## SrSnP$_{2}$O$_{8}$ [No. 12]
r2SCAN results
formation energy: -2.58 eV per atom